Computed values

Within ωB97X-D3(BJ), the gas-phase reaction Ru(C2H5)Cp(CO)2 + SiH(OSiH3)3 → RuHCp(CO)2 + Si(OSiH3)3(CH2CH3) (second reactant: a molecular model of a hydride; surface modeled: silica) is found to have a Ru–H internuclear separation for the new bond in the first-listed product of 1.58 Å, a MBO(Ru–H) for the new bond in the first product of 0.82, a q_Hirshfeld(Ru) in product 1 of 0.26 e, a Si–C internuclear separation for the new bond in the second-listed product of 1.84 Å, a Si-C Mayer BO (bond formed, product 2) of 1.16 and a q(Si) (Hirshfeld, reaction site, second product) of 0.56 e.

Within ωB97X-D3(BJ), gas-phase ligand exchange between RuF5 and AlH3 to form RuHF4 and AlH2F is found to have a Ru–H internuclear separation for the new bond in the first-listed product of 1.55 Å, a MBO(Ru–H) for the new bond in the first product of 0.93, a q_Hirshfeld(Ru) in product 1 of 0.88 e, an Al–F internuclear separation for the new bond in the second-listed product of 1.66 Å, an Al-F Mayer BO (bond formed, product 2) of 1.08 and a Hirshfeld atomic charge of Al in the second reaction product of 0.61 e.

Within ωB97X-D3(BJ), gaseous RuHCl2⁻ (triplet, anion of: dichlorohydridoruthenium) is found to have a Ru–H distance of 1.557 Å, a Ru–Cl distance (center to ligand) of 2.319 Å, an angle Cl-Ru-Cl of 169 °, a θ_min(Cl–Ru–H) of 92 ° and a maximum bond angle θ(Cl-Ru-H) of 99 °.